First-principles data

formula	case	method	remark	O 1s binding energy shift in the initial-state approximation, relative to the O mean in the pristine film [eV]	initial-state oxygen 1s core-electron binding energy minus that of the same atom without the defect [eV]
a-InGaZnO4 at a low density of 4.75 g/cm³	O atom (bonded to 1 In, 1 Ga and 1 Zn; 3.45 Å from the defect) at interstitial H (charge -1; as a hydroxyl; nearest metals Ga at 2.4 Å, Ga at 2.5 Å, Zn at 2.5 Å, Zn at 3.2 Å and In at 3.4 Å)	r²SCAN	not checked against measurements; a learned potential made the glass; metals trap two of the electrons, and in HSE06 such forms are almost never as stable as charge +1; includes a lasting rearrangement of the glass; without the cell's charged background, about 0.2 eV higher per unit of positive charge; with the core hole its sign may differ	0.59	0.25